L21 Pd<sub>2</sub>ZrSn by PBEsol -> E<sub>f</sub> -0.8 eV atom⁻¹